Calculated properties

When a polar o-phase (Pca21) HfO<sub>2</sub> (111) film with 6 layers of metal ions and vacuum on both sides (polar axis c, with 1 × (OH⁻ added on the positive face and H⁺ added on the negative face), doped with 2 Gd for Hf and 1 O vacancy per 45 Å² cell, dopants in the outermost cation layer at the polarization's positive face) is calculated with PBEsol on r²SCAN+rVV10 geometries (remark: the same calculation in r2SCAN+rVV10 missed its lab check; includes a lasting rearrangement of the host; the doped film is only metastable with the dopants in the middle), the dopant segregation energy ΔE<sub>seg</sub> from the slab centre (negative when favoured) is -1.154 eV per Gd.